Calculated properties

formula  case  functional  remark  result
gaseous SnMe(OH)3  name: trihydroxo(methyl)tin  ωB97X-D3(BJ)  -  zero-point energy EZP 2.074 eV
gaseous CClBr2⁻  singlet, anion of: dibromochloromethyl radical  ωB97X-D3(BJ)  -  zero-point energy EZP 0.134 eV
gaseous RhCp(PF3)⁻  doublet, anion of: (cyclopentadienyl)(trifluorophosphine)rhodium  ωB97X-D3(BJ)  -  zero-point energy EZP 2.518 eV
gaseous PHF2⁺  doublet, cation of: difluorophosphine  ωB97X-D3(BJ)  -  zero-point energy EZP 0.404 eV
gaseous Si(nBu)Cl2⁺  singlet, cation of: butyldichlorosilicon  ωB97X-D3(BJ)  -  zero-point energy EZP 3.481 eV
gaseous SeO2  name: selenium dioxide  ωB97X-D3(BJ)  -  zero-point energy EZP 0.156 eV
gaseous TiCl(NMe2)2⁻  triplet, anion of: chlorobis(dimethylamido)titanium  ωB97X-D3(BJ)  a ground state's spin is unsure  zero-point energy EZP 4.399 eV
gaseous AlBr3(py)  name: tribromo(pyridine)aluminium  ωB97X-D3(BJ)  -  zero-point energy EZP 2.619 eV
gaseous ZnCp⁺  singlet, cation of: (cyclopentadienyl)zinc  ωB97X-D3(BJ)  -  zero-point energy EZP 2.291 eV
gaseous Al(GeH3)Cl2⁺  doublet, cation of: dichloro(germyl)aluminium  ωB97X-D3(BJ)  -  zero-point energy EZP 0.701 eV; harmonic wavenumber of the highest-frequency mode 2271 cm-1
gaseous GeMe3(OMe)  name: methoxytrimethylgermane  ωB97X-D3(BJ)  -  zero-point energy EZP 4.145 eV
gaseous GaHI2⁺  doublet, cation of: hydridodiiodogallium  ωB97X-D3(BJ)  -  zero-point energy EZP 0.226 eV